DFT results

formula, case, theory, effective coordination number of strontium, mean bond length around Sr [Å], effective coordination number of hafnium, mean bond length around Hf [Å], effective coordination number of oxygen, mean bond length around O [Å]
antipolar Pbca-HfO2 with 3.12% of the host cations replaced by strontium and 1.56% of the oxygen sites left vacant to compensate, "clamped to the polar phase's (111) plane at +1% biaxial strain, in its own lowest orientation, one quasi-random Hf31SrO63 cell", r2SCAN+rVV10, 6.5, 2.472, 6.7, 2.137, 3.4, 2.137